Computed values

With GGA-PBE, we obtain for Sn2SbI (space group P4/mmm) a lowest optical phonon at the zone centre (negative if imaginary) of -68.66 cm⁻¹.